Boltzmann equation in the hybrid HSE06, with La's mass set to 227 run on ZrCuSiAs-type LaZnAsO [P4/nmm], temperature: 300, mass of: La, mass: 227.0 finished: mean lattice thermal conductivity at 300 K by the Boltzmann equation in HSE06, with one element's mass changed = 6.04 W/(m K), lattice thermal conductivity in its best direction at 300 K by the Boltzmann equation in HSE06, with one element's mass changed = 7.92 W/(m K), lattice thermal conductivity in its worst direction at 300 K by the Boltzmann equation in HSE06, with one element's mass changed = 2.29 W/(m K), ratio of the best direction's lattice thermal conductivity to the worst's at 300 K by the Boltzmann equation in HSE06, with one element's mass changed = 3.46, mean lattice thermal conductivity with one isotope of each element at 300 K by the Boltzmann equation in HSE06, with one element's mass changed = 6.09 W/(m K), mean width of the phonons, as a share of their frequency, at 300 K by the Boltzmann equation in HSE06, with one element's mass changed = 1.69 %
HSE06 run on FeW₆O₁₂ [R3] finished: calculated band gap = 1.6 eV
HSE06 run on ZnIn₄SnN₆ [P2₁] finished: calculated least direct gap = 0.91 eV
r2SCAN, of the electrons alone, at long wavelengths run on Ba₃Al₂TiO₄(BO₃)₂F₂ [Amm2] finished: birefringence = 0.065, refractive index = 1.852
r2SCAN run on Sr₂ZrNbO₆ [P2₁/c] finished: volume = 13 Å³ per atom
r2SCAN run on Cu₂Be₁₃Te₁₄ [Pm] finished: density = 5.20 g/cm³, energy above competing phases = 28 meV/atom, cohesive energy = 3.46 eV/atom
full matrix elements in PBEsol, on HSE06's bands run on BeGeN₂ [P-4m2], carriers: holes finished: hole mobility from full matrix elements = 150 cm²/(V s)
r2SCAN run on silica (SiO₂) [Fdd2] finished: formation energy = -3.0 eV per atom; vs experiment: SiO2 (phase not stated): formation enthalpy = -911 kJ/mol
r2SCAN run on Mn₂WSi [Fm-3m] finished: bulk modulus = 300 GPa
r2SCAN run on K₂WO₃(TeO₃) [P2₁3], (110) facet finished: ionization energy = 5.5 eV
r2SCAN+rVV10 run on Na₂H [Ibam] finished: contrast of the reflectance between polarisations at 1550 nm = 64 points
a fit to the RPA's screening (on r2SCAN's bands) run on CaAlSiO3N [Pnma] finished: inverse range of the screening = 1.50 Å⁻¹